Simulation summary

According to r²SCAN, Ta4CoC2 [P63/mmc, no. 194] has a largest site-resolved magnetic moment of 1.59 Bohr magnetons, a saturation magnetic polarisation J_s of 0.00 T, a magnitude of the spin polarization at the Fermi level of 0.00 % and a min(E_non-FM) − E_FM of -21 meV per magnetic atom.